Q: What does HSE06 give for the (001) surface plane of orthorhombic ScPtGe (space group #62) (film thickness 7.4 Å) (remark: doubtful: it includes the strain energy of another functional's geometry)?
A: The surface energy σ is 1.8 J m-2.

Q: What does GGA-PBEsol give for a neutral B vacancy (site 1 of 2) in InB4Sb5 (space group Cm) (30-atom cell)?
A: The density of states N(E) averaged over approximately EF ± 0.4 eV is 0.168 states/eV per atom.

Q: What does SevenNet-l3i5+D3(BJ) (machine-learned potential) give for monoclinic BiInTe3 (space group #8) (remark: doubtful)?
A: The cell volume per atom is 32 Å³/atom.

Task: estimate the LDA result for a zirconium substitutional on copper in tetragonal CuBS2 (space group #122) (1/10 substitution) (remark: doubtful: the moment doesn't fit the electron count, so bands are partly filled on this k-mesh).
Answer: total spin magnetic moment of the cell 1.37 μ_B and largest local spin magnetic moment μ_spin 0.770 μ_B

Task: estimate the HSE06 result for the (11-20) surface plane of hexagonal YAlCO (space group #186) (film thickness 3.4 Å).
Answer: calculated minimum direct band gap 2.293 eV

Task: estimate the PET-MAD-S 1.6 (machine-learned potential) result for tetragonal Y2PdAg (space group #123).
Answer: bulk modulus B 71 GPa

Task: estimate the r²SCAN result for tetragonal CrCoAl5 (space group #123).
Answer: a-axis lattice constant 4.044 angstrom and unit-cell parameter c 6.321 angstrom

Q: What does r²SCAN give for a (11-20) film of YNi2Ga (approximately 12 Å thick, indexed in the ordered unit cell, with Al on the outermost Ga sites)?
A: The density of states N(E) averaged over approximately EF ± 0.2 eV is 0.686 states/eV per atom.

Q: What does OFR2 give for neutral palladium on the zirconium site in cubic MgZrPtPd (space group #216) (pure-element reservoirs, 32-atom supercell) (remark: doubtful: it includes the strain energy of another functional's geometry)?
A: The formation energy is 1.4 eV.

Q: What does optB88-vdW give for a neutral Mn-on-Nb antisite (site 4 of 5) in Nb14WMn (space group P4/mmm) (32-atom cell)?
A: The density of states N(E) averaged over approximately EF ± 0.4 eV is 1.167 states/eV per atom.

Task: estimate the GGA-PBEsol result for monoclinic MnMo5Ru2C4N4 (space group #8) (middle dopant–dopant configuration) (remark: doubtful: the cells may differ in a second way, such as a distortion that only some of them made, so their differences needn't come from the stated change).
Answer: energy change ΔE on forming the pair from isolated defects -0.238 eV

Q: What does GGA-PBEsol give for LiLuSeS (space group P1)?
A: The bulk modulus B is 51 GPa.